First-principles data

Crystal  Functional  Remark  Result
CuAlS2 (110) [I-42d]/InGaAs2 (100) [P-4m2] [zincblende (110)] stack  r2SCAN+rVV10  -  work of separation (WoS) 0.46 J m⁻²; shortest nearest-neighbor distance across the interface 2.34 Å; dipole potential step across the interface 0.39 eV
Zr9S2 (101) [I41/amd]/MgSb2O6 (101) [P42/mnm] stack  r2SCAN+rVV10  this method failed a lab check: work of separation  work of separation (WoS) 5.98 J m⁻²